Calculated properties

## Ti8CuAgZn2 (I4/mmm)
vdW-DF-cx results
density of electronic states g(E) within roughly 0.4 eV on either side of the Fermi level: 0.879 states/eV per atom

## zirconium ruthenium oxide (ZrRu3O8) (#71)
HSE06 results
density of electronic states g(E) within roughly 0.4 eV on either side of the Fermi level: 0.293 states/eV per atom

## intermetallic Co4Ni2AlIn5 (#139)
r2SCAN results
density of electronic states g(E) within roughly 0.4 eV on either side of the Fermi level: 0.588 states/eV per atom

## HfNb2Rh6Zn3 (Immm)
PBEsol results
density of electronic states g(E) within roughly 0.4 eV on either side of the Fermi level: 0.608 states/eV per atom
Γ-point frequency of the computational cell's topmost phonon branch: 229.5 cm⁻¹

## Ge13C (#119)
r2SCAN+SOC results
density of electronic states g(E) within roughly 0.4 eV on either side of the Fermi level: 0.073 states/eV per atom

## hafnium zirconium germanide (Hf3ZrGe4) (#8)
PBEsol results
density of electronic states g(E) within roughly 0.4 eV on either side of the Fermi level: 0.350 states/eV per atom
Γ-point frequency of the computational cell's topmost phonon branch: 268.4 cm⁻¹
mixing energy relative to ZrGe and HfGe in the Cmcm structure: 0.138 meV per atom

## Ni8Al3C (P422)
r2SCAN results
density of electronic states g(E) within roughly 0.4 eV on either side of the Fermi level: 0.643 states/eV per atom

## intermetallic PdAgSn4 (#123)
rev-vdW-DF2 results
density of electronic states g(E) within roughly 0.4 eV on either side of the Fermi level: 0.499 states/eV per atom

## calcium lanthanum tin carbide (CaLa2SnC) (#123)
PBEsol results
density of electronic states g(E) within roughly 0.4 eV on either side of the Fermi level: 0.353 states/eV per atom
Γ-point frequency of the computational cell's topmost phonon branch: 421.7 cm⁻¹

## hafnium zirconium carbide (HfZr2C2) (#12)
optB88-vdW results
density of electronic states g(E) within roughly 0.4 eV on either side of the Fermi level: 0.454 states/eV per atom

## aluminum cobalt silicide (Al3Co4Si4) (#217)
PBEsol results
density of electronic states g(E) within roughly 0.4 eV on either side of the Fermi level: 0.399 states/eV per atom

## scandium niobium silicide (ScNbSi) (#129)
r2SCAN results
density of electronic states g(E) within roughly 0.4 eV on either side of the Fermi level: 0.725 states/eV per atom

## intermetallic Ca4CuAu3Ga2 (#8)
r2SCAN results
density of electronic states g(E) within roughly 0.4 eV on either side of the Fermi level: 0.448 states/eV per atom
Γ-point frequency of the computational cell's topmost phonon branch: 210.8 cm⁻¹
mixing energy relative to Ca2Cu2Ga and Ca2Au2Ga in the Immm structure: -9.734 meV per atom

## tantalum tungsten vanadium sulfide (TaWV2S8) (#25), +0.8% biaxial strain in the (010) plane
LDA results
density of electronic states g(E) within roughly 0.4 eV on either side of the Fermi level: 0.609 states/eV per atom
maximum spin magnetic moment on a single atom: 0.001 μ_B

## LaZrPb (P4/nmm)
r2SCAN+SOC results
density of electronic states g(E) within roughly 0.4 eV on either side of the Fermi level: 1.078 states/eV per atom

## Sc2SbS (C2/m)
PBEsol results
density of electronic states g(E) within roughly 0.4 eV on either side of the Fermi level: 0.470 states/eV per atom
Γ-point frequency of the computational cell's topmost phonon branch: 310.1 cm⁻¹